Computed values

Crystal & Case & Functional & Remark & Indium-115 quadrupolar coupling C_Q [MHz] \\
\hline
a-InGaO (In:Ga = 2:1) & In atom (bonded to 6 O at 2.15 to 2.20 Å), defect-free, melt-quenched sample 6 & HSE06 on r2SCAN geometries & such values missed their lab check, which had only other elements; a learned potential made the glass; the sign means little, as η is near 1 & -69 \\
amorphous mixed oxide of indium, gallium and zinc in the atomic proportions 3:2:1 & In atom (bonded to 5 O; 3.92 Å from the defect) at interstitial H (charge -1; as a hydroxyl; nearest metals In at 2.6 Å, Zn at 2.6 Å, In at 2.7 Å, Ga at 2.8 Å and Ga at 3.0 Å) & LAK on r2SCAN geometries & such values missed their lab check, which had only other elements; a learned potential made the glass; it may ionize in a larger cell; metals trap two of the electrons, and in HSE06 such forms are almost never as stable as charge +1 & -289 \\
a-InZnO (In:Zn = 5:1) & In atom (bonded to 5 O; 3.83 Å from the defect) at an O vacancy (charge +2; the missing O was bonded to 4 In; nearest metals In at 2.1 Å, In at 2.4 Å, In at 2.6 Å, In at 3.1 Å and In at 3.1 Å) & HSE06 on r2SCAN geometries & such values missed their lab check, which had only other elements; a learned potential made the glass; the sign means little, as η is near 1 & -216 \\
a-InZnO (In:Zn = 2:1) & In atom (bonded to 6 O at 2.06 to 2.53 Å), defect-free, melt-quenched sample 7 & HSE06 on r2SCAN geometries & such values missed their lab check, which had only other elements; a learned potential made the glass & -285 \\
amorphous In-Ga-Zn oxide (In:Ga:Zn = 3:1:1) & In atom (bonded to 5 O at 2.05 to 2.24 Å), defect-free, quenched sample 8 & HSE06 on r2SCAN geometries & such values missed their lab check, which had only other elements; a learned potential made the glass & -258 \\
amorphous In-Ga oxide (In:Ga = 3:1) & In atom (bonded to 5 O; 2.88 Å from the defect) at interstitial H (charge -1; as H on metal; nearest metals In at 1.7 Å, In at 2.1 Å, In at 2.9 Å, Ga at 3.0 Å and In at 3.6 Å) & LAK on r2SCAN geometries & such values missed their lab check, which had only other elements; a learned potential made the glass; usually not the lowest form at this charge; includes a lasting rearrangement of the glass & 294 \\